We ran r2SCAN+rVV10 on C<sub>6</sub>H<sub>5</sub>NO<sub>4</sub>S [P2<sub>1</sub>/c] and found that its H–O nearest-neighbor distance is 1.01 angstrom, its C–H nearest-neighbor distance is 1.08 angstrom, its C–O nearest-neighbor distance is 1.23 angstrom, its O–N nearest-neighbor distance is 1.24 angstrom, its distance between nearest carbon atoms is 1.38 angstrom and its C–S nearest-neighbor distance is 1.70 angstrom. When Ba2Mg5In3 [P-4m2] is calculated with r2SCAN, the Mg–In nearest-neighbor distance is 2.92 angstrom, the distance between nearest indium atoms is 2.98 angstrom, the distance between nearest magnesium atoms is 3.07 angstrom and the Ba–In nearest-neighbor distance is 3.66 angstrom. When CsBa<sub>2</sub>NpO<sub>5</sub> [Immm] is calculated with r2SCAN+U, the Np–O nearest-neighbor distance is 2.13 angstrom, the Ba–O nearest-neighbor distance is 2.61 angstrom and the Cs–O nearest-neighbor distance is 3.34 angstrom. We ran r2SCAN on AgCuSe<sub>3</sub> [C2/c] and found that its distance between nearest selenium atoms is 2.35 angstrom, its Cu–Se nearest-neighbor distance is 2.36 angstrom and its Ag–Se nearest-neighbor distance is 2.69 angstrom. When C7H11NNiO8 [P-1] is calculated with r2SCAN+U+rVV10, the H–O nearest-neighbor distance is 0.97 angstrom, the H–C nearest-neighbor distance is 1.08 angstrom, the C–O nearest-neighbor distance is 1.24 angstrom, the N–C nearest-neighbor distance is 1.33 angstrom, the distance between nearest carbon atoms is 1.39 angstrom and the Ni–O nearest-neighbor distance is 2.04 angstrom. We ran r2SCAN on ordered Hf<sub>0.5</sub>Ti<sub>1.5</sub>Mn [P4/mmm] and found that its Ti–Mn nearest-neighbor distance is 2.66 angstrom and its Hf–Ti nearest-neighbor distance is 3.00 angstrom. We ran r2SCAN on Sr4SnBi [P4/mmm] and found that its Sr–Sn nearest-neighbor distance is 3.42 angstrom and its Sr–Bi nearest-neighbor distance is 3.49 angstrom. When B2 CoBe is calculated with r2SCAN, the Co–Be nearest-neighbor distance is 2.23 angstrom.